First-principles data

r2SCANh predicts that BaCd2Sb2 (P-3m1) has a volume of 32.6 Å³ per atom.
r2SCAN predicts that MnCoN₂ (I-42d, no. 122) has an energy of formation of -0.25 eV per atom.
DD-r2SCANH with spin-orbit coupling gives La3CI6 (P-1) an excess of the least direct gap over the band gap by DD-r2SCANH of 0.01 eV.
r2SCAN+rVV10 gives Tl₈K₂Se₅ (C2, no. 5) a shear modulus of 8 GPa and a Young's modulus of 22 GPa.
r2SCAN+rVV10 predicts that V₄Se₈SI₄ (P4/nmm, no. 129) has a volume of 29.2 Å³ per atom.
HSE06 gives CaGeP2 (Pna21) a computed band gap of 2.03 eV.
r2SCAN+rVV10 gives Cu₂SrO₃ (I4₁/amd, no. 141) a density of 5.31 g/cm³, an energy above competing phases of 36 meV/atom and a cohesive energy of 4.68 eV/atom.
the filling of voids (a learned potential's choice of filling) gives A15 V3Si (Pm-3n) (element: N) a N atoms taken up per formula unit of 1.
r2SCAN+rVV10 predicts that KTl5S3 (Pnma) has a computed least direct gap of 1.25 eV.
r2SCAN+rVV10 gives Pb₃O₆S (Cmcm, no. 63) a net moment of 0.00 μB per atom.
HSE06 predicts that Bi2Al5Se8Br5 (P3m1) has a computed band gap of 0.57 eV.
PBE predicts that orthorhombic PbBaO₃ has a density of 7.94 g/cm³, an energy above competing phases of -37 meV/atom and a cohesive energy of 4.52 eV/atom. As measured, PbBaO3 (perovskite type) has a density of 8.352 g/cm³ (X-ray cell volume).